r2SCAN meta-GGA gives CsBaI3 in Cmcm a calculated band gap of 4.15 eV. DFT-LDA predicts that CaAuZn3 in I4mm has a calculated band gap of 0.00 eV. HSE06@PBE predicts that MgZnSSe in R3m (+2% (10-10) biaxial strain, out-of-plane dimension fixed) has a calculated band gap of 2.73 eV. HSE06 hybrid DFT gives Pb5SSe3Te in R3m a calculated band gap of 0.90 eV.